Computed values

compound	method	remark	bulk static ε_zz of the film material (z along the film normal)	optical dielectric constant of the film's bulk crystal along the film normal
tetragonal LaOF(101)/ML MoTe2	r2SCAN+rVV10	this method missed its lab check	13.5	3.42
tetragonal HfO2(001) (distorted by relaxation)/tetragonal WSi2(001)	r2SCAN+rVV10	this method missed its lab check	16.9	4.48
TiO2(101) (P42/mnm)/tetragonal MoO2(100), which rearranged	r2SCAN+rVV10	this method missed its lab check	476	7.46
orthorhombic LaScO3(111)/β-Mo2N(101), which rearranged	r2SCAN+rVV10	this method missed its lab check	29.1	4.67
cubic Lu2O3(110)/fcc Ag(110)	r2SCAN+rVV10	this method missed its lab check	11.8	3.94
cubic HfO2(110) (distorted by relaxation)/hexagonal Ti(0001)	r2SCAN+rVV10	this method missed its lab check	31.9	4.93
rhombohedral YOF(0001)/fcc Ni(111)	r2SCAN+rVV10	this method missed its lab check	11.3	3.11
triclinic HfZrO4(001)/bcc Ta(100)	r2SCAN+rVV10	this method missed its lab check	15.5	4.53
cubic SrF2(111)/cubic Fe(111)	r2SCAN+rVV10	this method missed its lab check	6.49	2.18
Pnma SrZrO3(101) on Fm-3m Pd(100)	r2SCAN+rVV10	this method missed its lab check	32.9	4.27
orthorhombic CaZrO3(010)/ML WSe2	r2SCAN+rVV10	this method missed its lab check	49.4	4.23
HfO2(011) (Pbca)/β-Mo2N(101), which rearranged	r2SCAN+rVV10	this method missed its lab check	19.6	4.79
tetragonal HfO2(001)/fcc Ni(100)	r2SCAN+rVV10	this method missed its lab check	16.9	4.48
ferroelectric orthorhombic ZrO2(110)/cubic CoSi2(110)	r2SCAN+rVV10	this method missed its lab check	24.4	5.11
ferroelectric orthorhombic HfO2(100)/cubic TaN(100)	r2SCAN+rVV10	this method missed its lab check	18.5	4.67
hexagonal BN(0001)/ML HfSe2	r2SCAN+rVV10	this method missed its lab check	3.34	2.77
tetragonal HfO2(100) (distorted by relaxation)/fcc Au(110)	r2SCAN+rVV10	this method missed its lab check	89.9	4.92
hexagonal Si3N4(0001)/fcc Pd(111)	r2SCAN+rVV10	this method missed its lab check	7.77	4.09
c-BN(110)/ML ZrS2	r2SCAN+rVV10	this method missed its lab check	6.94	4.47
P42/nmc HfO2(101) on Fm-3m Ir(111)	r2SCAN+rVV10	this method missed its lab check	66.3	4.78
fluorite CaF2(110)/hexagonal MoN(10-10)	r2SCAN+rVV10	this method missed its lab check	7.05	2.20
trigonal SiO2(10-10)/fluorite-type NiSi2(110)	r2SCAN+rVV10	this method missed its lab check	4.51	2.43
monoclinic Nb2O5(100)/ML WS2	r2SCAN+rVV10	this method missed its lab check	39.3	5.78
orthorhombic YF3(010)/rutile IrO2(100)	r2SCAN+rVV10	this method missed its lab check	8.93	2.59
P63/mmc BN(0001) on monolayer GaSe	r2SCAN+rVV10	this method missed its lab check	3.34	2.77
trigonal Ca(OH)2(0001)/rutile IrO2(100)	r2SCAN+rVV10	this method missed its lab check	4.34	2.49
Pnma YF3(101) on Im-3m Fe(110)	r2SCAN+rVV10	this method missed its lab check	11.8	2.56
tetragonal MgF2(110)/cubic TaC(100)	r2SCAN+rVV10	this method missed its lab check	5.29	1.96
monoclinic Al2O3(100)/cubic Fe(100)	r2SCAN+rVV10	this method missed its lab check	8.03	3.01
monoclinic ScAl3N4(010)/hexagonal MoN(11-20)	r2SCAN+rVV10	this method missed its lab check	9.08	4.82
orthorhombic Si2N2O(110)/cubic TaC(100)	r2SCAN+rVV10	this method missed its lab check	5.92	3.20
monoclinic Ta2O5(100)/hexagonal Ru(0001)	r2SCAN+rVV10	this method missed its lab check	28.0	5.12